Calculated properties

With DFT (LDA), we obtain for polar Pca2₁ HfO2 containing Be on 3.12% of cation sites together with compensating O-site vacancies on 1.56% of O sites (-2% biaxially strained (111) film, disorder represented by a single Hf31BeO63 SQS, concerted polarization flip, polar and spacer layers exchanging roles) (remark: not checked against measurements) a ΔEsw (switching barrier) of 48.7 meV per formula unit, a ΔE(reversed − initial), same dopant site occupancy of -5.3 meV per formula unit and a spontaneous polarization Ps (half the switched charge along c) of 54.1 μC/cm².
With RPBE ΔSCF on r2SCAN+rVV10 geometries, we obtain for an N atom (bonded to 2 C and Ti, and to Al of the surface; one of 2 alike) of intact adsorbed Ti(NMe2)4 on bare Al(111) (coverage 0.91 per nm²) (remark: its lab check passed, but had no case like this; partly dissociated, with a bond stretched by over 18%) a N 1s core-level binding energy (CLBE, Fermi-level reference, aligned to one measured peak) of 398.58 eV.
Calculations on the reaction (CH3)2NNH2* → N(CH3)2* + NH2* on Mo(110) precovered with 8.0 Cl per nm² (1.12 nm² cell) with harmonic transition-state theory on rev-vdW-DF2 (remark: this method missed its lab check on clean surfaces' barriers; the layer rearranges into a higher form than its reference, and a lower one may exist; the barrier may be too high, as the path starts above the reactants' lowest state; may be too fast, as any rise to the separated fragments isn't counted) yield a log10 of the rate constant of the forward reaction in s⁻¹ at 200 °C of 4.0, a log10 of the rate constant of the forward reaction in s⁻¹ at 300 °C of 5.5 and a log10 of the rate constant of the forward reaction in s⁻¹ at 400 °C of 6.5.
With harmonic transition-state theory on optB88-vdW//rev-vdW-DF2, we obtain for the reaction Cu(Cp)* + O* → Cu(cyclo[CCHCHCHCH])* + OH* on Cu(111) (remark: the same calculation in rev-vdW-DF2 missed its lab check on barriers) a log10 of the forward rate constant in s⁻¹ at 200 °C, per site at unit coverages of 2.8, a log10 of the forward rate constant in s⁻¹ at 300 °C, per site at unit coverages of 4.5 and a log10 of the forward rate constant in s⁻¹ at 400 °C, per site at unit coverages of 5.7.
With DFT-r2SCAN, we obtain for wurtzite ZnO with Li on 16.7% of the cation sites and Ga on 16.7% of the cation sites (stress-free, one quasi-random Zn32Li8Ga8O48 cell) (remark: not checked against measurements) a longitudinal sound velocity v33^D of 6.14 km/s.
With harmonic transition-state theory on r2SCAN+rVV10//rev-vdW-DF2, we obtain for CNH(ads) → NH(ads) + C(ads) on the mixed Al/Cu-terminated θ-CuAl2(101) surface (remark: the same calculation in rev-vdW-DF2 missed its lab check on barriers) a log10 of the rate constant of the forward reaction in s⁻¹ at 200 °C of 4.7, a log10 of the rate constant of the forward reaction in s⁻¹ at 300 °C of 6.2 and a log10 of the rate constant of the forward reaction in s⁻¹ at 400 °C of 7.2.
With harmonic transition-state theory on r2SCAN+rVV10//rev-vdW-DF2, we obtain for CCHCHCHC(ads) → CCHCHCC(ads) + H(ads) on Si-terminated Mo5Si3(110) (remark: the same calculation in rev-vdW-DF2 missed its lab check on barriers; the barrier may be too low, as DFT didn't follow the whole path; a much lower path may exist) a log10 of the rate constant of the forward reaction in s⁻¹ at 200 °C of -2.1, a log10 of the rate constant of the forward reaction in s⁻¹ at 300 °C of 0.8, a log10 of the rate constant of the forward reaction in s⁻¹ at 400 °C of 2.8 and a log10 of the reverse rate coefficient in s⁻¹ per surface site at 300 °C, for unit coverages of the reacting species of 4.1.
With RPBE, we obtain for an interstitial C atom at the TiN(111)/Al3Sc(111) coincidence interface with N termination on the TiN side (one solute per 0.87 nm² of interface, lattice-matched at 1:4 surface cells with a 0° twist, mismatch strain of -3.4% and -3.4% taken up by TiN) (remark: the same calculation in r2SCAN missed its lab check; an idealized interface, with no sites tried inside the TiN; the conductor would break within itself first) a change in ideal work of separation per segregant atom, Rice-Wang thermodynamic model, segregant on the Al3Sc fracture surface (negative if embrittling) of -0.47 eV.
With DD-PBE0 on HSE06 geometries, we obtain for a substitutional Al impurity neighboring a substitutional Au impurity in c-Si (charge 0, spin 1, about C3v symmetry, nucleus: Si with 4 Si at 2.35 to 2.36 Å, 5.94 Å from the atom with the most spin, mean of 6 alike) (remark: the ground state is unsure) an integrated spin magnetization in the atom's Voronoi volume of 0.031 electrons.
Calculations on the reaction O(surface) + F2(g) → 2 F(surface) + 1/2 O2(g) on clean rutile GeO2(110) surface after O → 2 F exchange at 3.7 O sites per nm² (A = 1.07 nm² per surface cell) with r2SCAN+rVV10 (remark: not checked against measurements; sensitive to the slab's thickness) yield a ΔEr averaged over coverage from 0 to this value of -4.60 eV.
With DFT-PBEsol, we obtain for the band of the umbrella of CH3 bonded to C (mixed with the scissor of CH2 bonded to C and Ru; C-C stretch of CH2 bonded to C and Ru; the lower in wavenumber of 2 such; one mode per cell) at the reacting site after the step Ru(dmbd)(CO)3 → Ru(dmbd)(CO)2* + CO* (dmbd = 2,3-dimethylbutadiene) on clean (110) surface of tungsten (A_cell = 1.1 nm²) (remark: such values missed their lab check in r2SCAN+rVV10; the product may have lower forms) a harmonic vibrational frequency of 1303 1/cm.
With r2SCAN with semicore states, we obtain for a Zn atom (bonded to 4 O at 1.89 to 2.47 Å) in non-crystalline In-Zn oxide of metal composition In:Zn = 2:1 (sample 3, generated by quenching, no defect introduced) (remark: such values missed their lab check; a learned potential made the glass) a ⁶⁷Zn NMR quadrupolar coupling parameter C_Q of 48.8 MHz.
Calculations on an O atom (bonded to C and Ti, and to Si of the surface; one of 2 alike) of intact adsorbed Ti(OiPr)4 on bare NiSi(010), in the setting Pnma, whose b is the shortest axis (coverage 0.44 per nm²) with RPBE ΔSCF on r2SCAN+rVV10 geometries (remark: its lab check passed, but had no case like this; the thin slab distorts; the surface is metastable, as it has a lower form; partly dissociated, with a bond stretched by over 18%) yield an O 1s core-level binding energy (CLBE, Fermi-level reference, aligned to one measured peak) of 532.17 eV.
Calculations on Cl on Se's site next to a vacancy of Se in 2H-WSe2 [P63/mmc] (2H polytype, at the measured lattice, charge -1, Cs symmetry) with DFT-HSE06 yield a mean separation of the defect's chlorine atom from 3 neighbouring tungsten atoms of 2.417 Å.
With rev-vdW-DF2, we obtain for an ordered monolayer of the phosphonic acid C18H39O3P (R-PO(OH)2 → RPO3* + H2, R = octadecyl) on bare Pt(111) (remark: this kind of calculation missed its lab check) a surface density that minimises the energy per adsorbed molecule (3.75, 4.28 and 5 compared) of 4.28 molecules/nm².
Calculations on CH3OH* → CH3O* + H* on Ru(10-15) with 2.2 trimethylenemethane units per nm² preadsorbed (1.35 nm² cell, tmm: trimethylenemethane) with harmonic transition-state theory on optB88-vdW//rev-vdW-DF2 (remark: the same calculation in rev-vdW-DF2 missed its lab check on clean surfaces' barriers; the layer rearranges into a lower form than its reference; the layer has a lower arrangement that the search missed; counts from the reactant's rearranged layer; the top may be too high, as its layer is in a higher form than the reactant's; the search may have missed a lower arrangement of the layer) yield a log10 of the rate constant of the forward reaction in s⁻¹ at 200 °C of 9.6, a log10 of the rate constant of the forward reaction in s⁻¹ at 300 °C of 10.1, a log10 of the rate constant of the forward reaction in s⁻¹ at 400 °C of 10.6 and a log10 of the reverse rate coefficient in s⁻¹ per surface site at 300 °C, for unit coverages of the reacting species of 1.9.